Computed values

When hexagonal Mn3SnSb2 (P63/mmc, No. 194) is calculated with r2SCAN meta-GGA, the ΔEf is -0.16 eV per atom.